Q: What does GGA-PBE give for a neutral vacant Si site in a sheet of SiTe2 (36 atoms per supercell)?
A: The WF is 4.90 eV.

Q: What does GGA-PBEsol give for a (001)-oriented surface of B33 HfNi (thickness t = 8.0 Å)?
A: The WF is 4.11 eV.

Task: estimate the GGA-PBEsol result for a (100)-oriented surface of CoNbO4 [C2/m] (thickness t = 11.5 Å).
Answer: WF 6.83 eV

Q: What does LDA give for a (100)-oriented surface of HfTiGeSi3 [C2] (thickness t = 4.3 Å)?
A: The WF is 4.34 eV.

Q: What does GGA-PBE give for the (001) surface of In [Fm-3m] (7.2 Å film)?
A: The WF is 4.11 eV.
Measurements on In (tetragonal, I4/mmm) find a work function of 4.12 eV.

Q: What does GGA-PBEsol give for a (110)-oriented surface of AuAlGa [F-43m] (thickness t = 6.4 Å)?
A: The WF is 4.59 eV.

Task: estimate the vdW-DF-C09 result for a (11-20)-oriented surface of TiNbCN [R3m] (thickness t = 6.2 Å).
Answer: WF 3.72 eV

Q: What does GGA-PBE give for the (11-20) surface of MnTiSb2 [P-3m1] (4.0 Å film)?
A: The WF is 4.95 eV.

Q: What does GGA-PBEsol give for a (100)-oriented surface of TaTiRu2 [Pmma] (thickness t = 6.6 Å)?
A: The WF is 4.69 eV.

Q: What does GGA-PBE give for the (101) surface of CaCo2As2 [I4/mmm] (3.7 Å film)?
A: The WF is 4.48 eV.

Task: estimate the r²SCAN result for a (100)-oriented surface of Ni2MnGa [I4/mmm] (thickness t = 5.6 Å).
Answer: WF 4.38 eV

Task: estimate the GGA-PBEsol result for a (010)-oriented surface of CoNiSi2 [Pmc21] (thickness t = 5.8 Å).
Answer: WF 4.37 eV